Calculated properties

SrPdF5 [C2/c] was studied in r²SCAN, where its mean electron mass equals 3.50 electron masses.

TlSrInF6 [Imma] was studied in r²SCAN, where its mean electron mass equals 1.30 electron masses.

ordered TlI0.5Br0.5 [P4/mmm] was studied in r²SCAN+rVV10, where its mean electron mass equals 0.34 electron masses.

Within r²SCAN, LiPuO2 [P21/c] is found to have a mean electron mass of 2.80 electron masses.

NpOCl2 [Immm] was studied in r²SCAN+rVV10, where its mean electron mass equals 12.00 electron masses.

Within r²SCAN+rVV10, Ce4B4I5 [C2/m] is found to have a mean electron mass of 0.27 electron masses.

Within r²SCAN+U+rVV10, RbMnIBr2 [P21/m] is found to have a mean electron mass of 1.50 electron masses.

thallium(I) periodate [I41/a] was studied in r²SCAN, where its mean electron mass equals 0.86 electron masses.

CaZr(BO3)2 [R-3] was studied in r²SCAN, where its mean electron mass equals 2.20 electron masses.

Ag2CdSiTeS3 [Cm] was studied in r²SCAN, where its mean electron mass equals 0.20 electron masses.

KSr2AcTe4 [P2/m] was studied in r²SCAN+rVV10, where its mean electron mass equals 0.43 electron masses.

CuInPuS3 [Cmcm] was studied in r²SCAN, where its mean electron mass equals 9.00 electron masses.

Li3NdBi2S6 [C2/m] was studied in r²SCAN, where its mean electron mass equals 0.61 electron masses.

Within r²SCAN, ordered LiCdSb0.5P0.5 [R3m] is found to have a mean electron mass of 0.08 electron masses.

Within r²SCAN+rVV10, manganese bismuth selenide [Fd-3m] is found to have a mean electron mass of 0.39 electron masses.

Within r²SCAN, Bi2O2(SO4) [C2/c] is found to have a mean electron mass of 0.60 electron masses.